MEAM (force field) predicts that hexagonal Ca3 Mg1 [P6₃/mmc] has a mixing energy relative to Mg and Ca in the P63/mmc structure of 36.50 meV/atom.